First-principles data

Calculations on BiGaTe3 (P21/m) with r2SCAN+rVV10 (remark: elastically unstable) yield a second-order elastic constant C46 of -0.8 GPa.

With r2SCAN+rVV10, we obtain for Cs2Sn3Sb2S10 (P21/c) a second-order elastic constant C11 of 27.3 GPa, a second-order elastic constant C12 of 10.6 GPa, a second-order elastic constant C13 of 12.0 GPa, a second-order elastic constant C22 of 25.3 GPa, a second-order elastic constant C23 of 5.9 GPa and a second-order elastic constant C33 of 53.9 GPa.

With r2SCAN meta-GGA, we obtain for Mg3TaRh4 (R-3m) a second-order elastic constant C11 of 271 GPa, a second-order elastic constant C12 of 110 GPa, a second-order elastic constant C13 of 95.4 GPa, a second-order elastic constant C33 of 280 GPa, a second-order elastic constant C44 of 74.9 GPa and a second-order elastic constant C14 of -3.9 GPa.

Calculations on Mg3Ga6Al (Immm) with r2SCAN meta-GGA yield a second-order elastic constant C11 of 66.5 GPa, a second-order elastic constant C12 of 40.2 GPa, a second-order elastic constant C13 of 44.8 GPa, a second-order elastic constant C22 of 88.7 GPa, a second-order elastic constant C23 of 52.5 GPa and a second-order elastic constant C33 of 102 GPa.

Calculations on InIrF6 (C2/m) with r2SCAN+rVV10 yield a second-order elastic constant C11 of 155 GPa, a second-order elastic constant C12 of 2.0 GPa, a second-order elastic constant C13 of 114 GPa, a second-order elastic constant C22 of 54.1 GPa, a second-order elastic constant C23 of 13.2 GPa and a second-order elastic constant C33 of 157 GPa.

With r2SCAN+rVV10, we obtain for BaYAuSe3 (Cmcm) a second-order elastic constant C44 of 14.7 GPa, a second-order elastic constant C55 of 24.9 GPa and a second-order elastic constant C66 of 35.7 GPa.

Calculations on ZrCuGe (I4/mmm) with r2SCAN meta-GGA yield a second-order elastic constant C11 of 239 GPa, a second-order elastic constant C12 of 110 GPa, a second-order elastic constant C13 of 72.9 GPa, a second-order elastic constant C33 of 274 GPa, a second-order elastic constant C44 of 72.7 GPa and a second-order elastic constant C66 of 133 GPa.

With r2SCAN+rVV10, we obtain for Zr2AsSe6 (C2/m) a second-order elastic constant C44 of 17.9 GPa, a second-order elastic constant C55 of 23.7 GPa, a second-order elastic constant C66 of 18.2 GPa, a second-order elastic constant C15 of 15.3 GPa, a second-order elastic constant C25 of 4.4 GPa and a second-order elastic constant C35 of 22.4 GPa.

With r2SCAN meta-GGA, we obtain for Cu3AsSe4 (Pmn21) a second-order elastic constant C44 of 23.4 GPa, a second-order elastic constant C55 of 23.0 GPa and a second-order elastic constant C66 of 26.4 GPa.

With r2SCAN meta-GGA, we obtain for LaMg2Ga2 (I4/mmm) a second-order elastic constant C11 of 108 GPa, a second-order elastic constant C12 of 33.8 GPa, a second-order elastic constant C13 of 35.5 GPa, a second-order elastic constant C33 of 104 GPa, a second-order elastic constant C44 of 55.3 GPa and a second-order elastic constant C66 of 48.2 GPa.

With r2SCAN meta-GGA, we obtain for Y2P4O13 (C2221) a second-order elastic constant C44 of 29.8 GPa, a second-order elastic constant C55 of 42.7 GPa and a second-order elastic constant C66 of 17.2 GPa.

Calculations on K2AuAs (Cmcm) with r2SCAN+rVV10 yield a second-order elastic constant C11 of 53.0 GPa, a second-order elastic constant C12 of 14.3 GPa, a second-order elastic constant C13 of 6.7 GPa, a second-order elastic constant C22 of 55.5 GPa, a second-order elastic constant C23 of 26.0 GPa and a second-order elastic constant C33 of 37.4 GPa.

With r2SCAN meta-GGA, we obtain for Ca2Ru2Ge2C (C2/m) a second-order elastic constant C46 of 4.1 GPa.

With r2SCAN meta-GGA, we obtain for ScNiPt6 (P4/mmm) a second-order elastic constant C11 of 316 GPa, a second-order elastic constant C12 of 186 GPa, a second-order elastic constant C13 of 177 GPa, a second-order elastic constant C33 of 322 GPa, a second-order elastic constant C44 of 106 GPa and a second-order elastic constant C66 of 121 GPa.

With r2SCAN+U, we obtain for Al4Cr2O9 (P-3c1) a second-order elastic constant C11 of 462 GPa, a second-order elastic constant C12 of 163 GPa, a second-order elastic constant C13 of 140 GPa, a second-order elastic constant C33 of 439 GPa, a second-order elastic constant C44 of 154 GPa and a second-order elastic constant C14 of 8.9 GPa.

With r2SCAN+rVV10, we obtain for PbC10N2H8Br2 (C2/m) a second-order elastic constant C44 of 0.7 GPa, a second-order elastic constant C55 of 9.5 GPa, a second-order elastic constant C66 of 2.8 GPa, a second-order elastic constant C15 of -6.4 GPa, a second-order elastic constant C25 of 0.0 GPa and a second-order elastic constant C35 of 0.3 GPa.

With r2SCAN meta-GGA, we obtain for LiCoAs (P4/nmm) a second-order elastic constant C11 of 140 GPa, a second-order elastic constant C12 of 15.9 GPa, a second-order elastic constant C13 of 35.7 GPa, a second-order elastic constant C33 of 99.7 GPa, a second-order elastic constant C44 of 25.0 GPa and a second-order elastic constant C66 of 62.4 GPa.

Calculations on MgAg5Al2 (I4/mmm) with r2SCAN meta-GGA yield a second-order elastic constant C11 of 111 GPa, a second-order elastic constant C12 of 100 GPa, a second-order elastic constant C13 of 92.6 GPa, a second-order elastic constant C33 of 119 GPa, a second-order elastic constant C44 of 66.2 GPa and a second-order elastic constant C66 of 74.3 GPa.

Calculations on RuBiAs (P21/c) with r2SCAN meta-GGA yield a second-order elastic constant C44 of 40.5 GPa, a second-order elastic constant C55 of 40.9 GPa, a second-order elastic constant C66 of 54.2 GPa, a second-order elastic constant C15 of 11.0 GPa, a second-order elastic constant C25 of -28.4 GPa and a second-order elastic constant C35 of 1.1 GPa.

With r2SCAN meta-GGA, we obtain for Sr3AlHO4 (I4/mcm) a second-order elastic constant C11 of 142 GPa, a second-order elastic constant C12 of 56.5 GPa, a second-order elastic constant C13 of 61.3 GPa, a second-order elastic constant C33 of 209 GPa, a second-order elastic constant C44 of 71.7 GPa and a second-order elastic constant C66 of 59.8 GPa.

With r2SCAN+rVV10, we obtain for La3NTe3 (C2/m) (remark: elastically unstable) a second-order elastic constant C44 of 5.6 GPa, a second-order elastic constant C55 of 23.7 GPa, a second-order elastic constant C66 of -3.7 GPa, a second-order elastic constant C15 of -12.3 GPa, a second-order elastic constant C25 of 2.1 GPa and a second-order elastic constant C35 of 1.9 GPa.

With r2SCAN meta-GGA, we obtain for WRu3Ga2 (P4/mmm) a second-order elastic constant C11 of 318 GPa, a second-order elastic constant C12 of 201 GPa, a second-order elastic constant C13 of 210 GPa, a second-order elastic constant C33 of 362 GPa, a second-order elastic constant C44 of 118 GPa and a second-order elastic constant C66 of 134 GPa.

With r2SCAN+U, we obtain for Sr2Fe2(PO4)3F2 (P-1) a second-order elastic constant C44 of 39.6 GPa, a second-order elastic constant C55 of 33.3 GPa, a second-order elastic constant C66 of 50.9 GPa, a second-order elastic constant C14 of 3.7 GPa, a second-order elastic constant C15 of 3.7 GPa and a second-order elastic constant C16 of -6.2 GPa.

With r2SCAN meta-GGA, we obtain for SrLa3Cu4O10 (Pm) a second-order elastic constant C44 of 57.3 GPa, a second-order elastic constant C55 of 77.9 GPa, a second-order elastic constant C66 of 80.0 GPa, a second-order elastic constant C15 of 1.8 GPa, a second-order elastic constant C25 of -1.3 GPa and a second-order elastic constant C35 of 5.3 GPa.

Calculations on Cu2HgGeTeS3 (Cm) with r2SCAN meta-GGA yield a second-order elastic constant C44 of 34.2 GPa, a second-order elastic constant C55 of 35.9 GPa, a second-order elastic constant C66 of 17.1 GPa, a second-order elastic constant C15 of -1.3 GPa, a second-order elastic constant C25 of -0.6 GPa and a second-order elastic constant C35 of -0.2 GPa.

With r2SCAN meta-GGA, we obtain for SrWN3 (P1) a second-order elastic constant C24 of 30.1 GPa, a second-order elastic constant C25 of 1.9 GPa, a second-order elastic constant C26 of 10.1 GPa, a second-order elastic constant C34 of 33.1 GPa, a second-order elastic constant C35 of 27.4 GPa and a second-order elastic constant C36 of -6.5 GPa.

With r2SCAN meta-GGA, we obtain for ZrTiNi2Sn2 (Pm) a second-order elastic constant C46 of -0.2 GPa.

With r2SCAN+rVV10, we obtain for Nb2Te9 (P-1) a second-order elastic constant C44 of 14.7 GPa, a second-order elastic constant C55 of 9.6 GPa, a second-order elastic constant C66 of 11.0 GPa, a second-order elastic constant C14 of 2.9 GPa, a second-order elastic constant C15 of 8.8 GPa and a second-order elastic constant C16 of 6.5 GPa.

With r2SCAN+rVV10, we obtain for LuOI (lutetium oxyiodide) (P4/nmm) a second-order elastic constant C11 of 150 GPa, a second-order elastic constant C12 of 32.1 GPa, a second-order elastic constant C13 of 12.1 GPa, a second-order elastic constant C33 of 34.7 GPa, a second-order elastic constant C44 of 12.3 GPa and a second-order elastic constant C66 of 47.4 GPa.

Calculations on CuAu2 (I4/mmm) with r2SCAN meta-GGA yield a second-order elastic constant C11 of 197 GPa, a second-order elastic constant C12 of 133 GPa, a second-order elastic constant C13 of 143 GPa, a second-order elastic constant C33 of 159 GPa, a second-order elastic constant C44 of 38.8 GPa and a second-order elastic constant C66 of 26.3 GPa.

With r2SCAN meta-GGA, we obtain for Ba3Si23 (Pm-3n) a second-order elastic constant C11 of 156 GPa, a second-order elastic constant C12 of 48.6 GPa and a second-order elastic constant C44 of 52.7 GPa.

Calculations on LaSi5 (Immm) with r2SCAN meta-GGA yield a second-order elastic constant C44 of 53.3 GPa, a second-order elastic constant C55 of 41.4 GPa and a second-order elastic constant C66 of 47.8 GPa.